Calculated properties

Se2S (P21), As substituting for Se (site 2 of 2), 1 in 24
functional: DFT (LDA)
remark: doubtful: it includes the strain energy of another functional's geometry
energy of substitution: 0.76 eV

Ti6VSb2 (P-62m), Sn substituting for Sb, 1 in 6
functional: DFT-PBEsol
energy of substitution: 0.51 eV

O₈TiZr₃ (No. 42), Hf-for-Zr substitution (4-fold site), site fraction 1/6
functional: DFT (r2SCAN)
remark: doubtful
energy of substitution: -0.30 eV

La2PtN2 (I4/mmm), As substituting for N, 1 in 10
functional: DFT (r2SCAN)
energy of substitution: 1.61 eV

IrLa (No. 194), Y-for-La substitution, site fraction 1/16
functional: PET-MAD-S 1.6 (machine-learned potential)
energy of substitution: 0.08 eV

Rh2PtCuAl8 (C222), Co substituting for Cu, 1 in 4
functional: hybrid DFT (HSE06)
remark: doubtful: it includes the strain energy of another functional's geometry
energy of substitution: 0.10 eV

AlAs₃Ga₇N₅ (No. 156), In-for-Ga substitution (next to 1 N), site fraction 1/14
functional: PET-OMAD-S (machine-learned potential)
energy of substitution: 1.71 eV

BaMnS₄Y (No. 11), Ca-for-Ba substitution, site fraction 1/4
functional: PET-OMat-S (machine-learned potential)
energy of substitution: 0.71 eV

CGaTa₂ MAX phase (No. 194), Zr-for-Ta substitution, site fraction 1/16
functional: MACE-MPA-0 (machine-learned potential)
energy of substitution: -0.48 eV

delta-Al₃Pd₂ (No. 164), Sn-for-Pd substitution, site fraction 1/18
functional: DFT (r2SCAN)
energy of substitution: 3.12 eV

LiC2O2 (C2/m), Si substituting for C (site 2 of 2), 1 in 20
functional: vdW-DF3-opt2
remark: doubtful: it includes the strain energy of another functional's geometry
energy of substitution: -0.20 eV

Cu₄ScSn (No. 216), Zn-for-Cu substitution, site fraction 1/16
functional: DFT-PBEsol
energy of substitution: 0.32 eV